amorphous InGaZnO4 (a-InGaZnO4), O atom (bonded to 2 In and 2 Ga; 2.70 Å from the defect) at an O vacancy holding one H (charge +1; as H on metal; the missing O was bonded to 3 In and 1 Zn; nearest metals In at 2.1 Å, In at 2.3 Å, In at 2.4 Å, Zn at 2.4 Å and Zn at 3.0 Å); r²SCAN (remark: not checked against measurements; a learned potential made the glass; without the cell's charged background, about 0.2 eV higher per unit of positive charge; with the core hole its sign may differ); initial-state O 1s binding-energy shift (relative to its element's mean in the defect-free film) 0.34 eV; initial-state O 1s binding-energy shift (relative to the same atom without the defect) 0.36 eV